Computed values

| Formula | System | Functional | Remark | Work function with the adsorbate [eV] |
|---|---|---|---|---|
| bare (0001)-oriented ruthenium surface | adsorbed product of the step SiH3* → SiH2* + H* (earlier: SiH4 dissociates at its bond to H), 0.99 nm⁻² coverage | r2SCAN on r2SCAN+rVV10 geometries | the product may have lower forms | 4.91 |